PET-OMat-S (machine-learned potential) predicts that the rock-salt germanium carbide (001) surface (19.5 Å thick) has an E$_{surf}$ of 0.70 J m-2.
MACE-MPA-0 (machine-learned potential) predicts that the PbTh (11-20) surface (R-3m, No. 166) (5.2 Å thick) has an E$_{surf}$ of 0.86 J m-2.
PBE gives the (010) surface of SiO2 (Pna21) (10.6 Å film) (remark: doubtful: it includes the strain energy of another functional's geometry) an E$_{surf}$ of 1.82 J m-2. Experimentally, SiO2 (amorphous) has a mean surface energy of 0.259 J/m² (296 K, surface in air, HF solution calorimetry).
LDA gives the anti-NiAs-type niobium nitride (10-10) surface (5.1 Å thick) an E$_{surf}$ of 2.68 J m-2.